MgCd2HgSe4 (magnesium cadmium mercury selenide) (P3m1, No. 156)
functional: DFT-PBEsol
remark: without LO-TO splitting
maximum zone-center phonon frequency (no LO-TO splitting): 281 1/cm

TiInSn intermetallic (Cmcm, No. 63)
functional: PET-MAD-S 1.6 (machine-learned potential)
E_f: -0.17 eV per atom

LuBiC3N6 (R3, No. 146), (0001)-plane biaxial strain: +1%
functional: HLE16
calculated minimum direct energy gap: 3.611 eV

BaSn2O3 (barium tin oxide) (C2/c, No. 15), 2 GPa
functional: DFT-HSE06
atomic volume: 20.1 Å3/atom

Sn4SSe6Te (P3m1, No. 156), +1.5% axial strain in the [11-20] direction
functional: r²SCAN+D3(BJ)
calculated band gap: 0.00 eV

pyrochlore Bi2Sn2O7 (Fd-3m, No. 227), (110)-plane biaxial strain: +2%
functional: DD-r²SCANH
calculated minimum direct energy gap: 4.532 eV

Ti8AgAuIn6 intermetallic (I4/mmm, No. 139)
functional: MACE-MPA-0 (machine-learned potential)
isotropic shear modulus μ (Hill approximation): 46.84 GPa
Young's modulus (Voigt–Reuss–Hill average): 121.3 GPa
c11: 137.3 GPa
c12: 73.49 GPa
c13: 83.01 GPa
c33: 132.4 GPa

CTe2 (Cmce, No. 64)
functional: rev-vdW-DF2
remark: doubtful: two programs disagree under rev-vdW-DF2
calculated minimum direct energy gap: 0.553 eV